Computed values

At the r2SCAN level, the (101) surface of Sr3Al2N4 in Pnna (ending in Sr over Sr and N) shows a surface energy of 1.2 J/m². According to r2SCAN, LaEr3S6(001) in P2_1/m (S termination above ErS) has a surface energy of 1.0 J/m². At the r2SCAN+U level, MnTiO4(10-1) in P2_1/c (2 O termination above MnTi) shows a surface energy of 1.3 J/m². According to r2SCAN, RuSi2(110) in Cmce (Si termination above Si and Si) has a surface energy of 1.6 J/m².